Calculated properties

According to ωB97M-V//PBE0-D3(BJ), the gas-phase reaction SnH3(tBu) → SnH3 + tBu has a bond dissociation enthalpy at 298 K of 244.4 kJ/mol, a Gibbs energy of reaction at 298 K and 1 bar of 189 kJ/mol, a Gibbs energy of reaction at 500 K and 1 bar of 152 kJ/mol and a Gibbs energy of reaction at 700 K and 1 bar of 115 kJ/mol. At the HSE06 level, an O atom (bonded to 3 Ga at 1.86 to 1.93 Å; 4.7 Å into the amorphous InGaZnO4 from the interface) in a stack of amorphous HfO2 on amorphous InGaZnO4 (remark: one small model of the interface) shows an intrinsic-atomic-orbital (IAO) charge of O (ground state) of -0.77 e. According to HSE06, an O vacancy holding one H in amorphous In-Ga oxide (In:Ga = 2:1) (avg. of 3 sites, NN = 2 In + 2 Ga, ε$_{F}$ at CBM, vs. 1/2 O$_{2}$ and 1/2 H$_{2}$) (remark: a learned potential made the glass; not checked against measurements; some of its traps are shallow in r2SCAN, and may ionise in a larger cell) has a formation energy (charge -1) of 5.11 eV. At the r²SCAN-D4/SMD//B3LYP-D4 level, the aqueous cleavage of the Si-N bond of SiF3-NHSiH3 (a cluster model of silicon nitride) by F⁻ (3 further explicit waters, etchant at 1 mol/L, associative path) (remark: this method missed its lab check; the change with temperature is unreliable; ωB97M-V's Si-N barriers are far below those from measured etch rates) shows a log10 of the Eyring rate per bond in s⁻¹ (80 °C, 1 mol/L of etchant) of 7.5. According to r²SCAN, the monoclinic P21/c phase of ZrO$_{2}$ with 6.25 cat.% Al, a compensating O-vacancy site fraction of 1.56% and an uncompensated one of 3.12% (zero stress, one Zr$_{30}$Al$_{2}$O$_{61}$ special quasirandom structure (SQS)) (remark: not checked against measurements) has an energy relative to the polar Pca21 phase of -11.2 meV per formula unit. According to r²SCAN, an O atom (bonded to 1 In and 2 Ga; 3.84 Å from the defect) at interstitial H (charge -1; as H on metal; nearest metals In at 1.8 Å, In at 2.0 Å, Ga at 2.8 Å, In at 3.1 Å and Zn at 3.2 Å) in non-crystalline In–Ga–Zn oxide with [In]:[Ga]:[Zn] = 2:2:1 (remark: such values missed their lab check; a learned potential made the glass; usually not the lowest form at this charge) has a quadrupole coupling C_Q of ¹⁷O of 4.99 MHz and a field-gradient asymmetry η of 0.26. According to ωB97X-D3(BJ), gaseous Zr(NHMe)4 (name: tetrakis(methylamido)zirconium) has a Hirshfeld charge on the Zr atom of 0.70 e, a least positive Hirshfeld charge on one methylamido ligand of -0.18 e and a most positive Hirshfeld charge on one methylamido ligand of -0.15 e. At the harmonic transition-state theory on RPBE//rev-vdW-DF2 level, SiH$_{2}$I$_{2}$* → SiHI$_{2}$* + H* on the Si-terminated Mo$_{3}$Si(110) surface (remark: it probably has a faster way to split) shows a log10 of the forward rate constant in s⁻¹ (200 °C) of 12.1, a log10 of the forward rate constant in s⁻¹ (300 °C) of 12.4, a log10 of the forward rate constant in s⁻¹ (400 °C) of 12.6, a log10 of the backward rate constant in s⁻¹ (300 °C, per site at unit coverages) of 13.1 and a log10 of the reaction probability per collision from the gas (300 °C) of 0.0.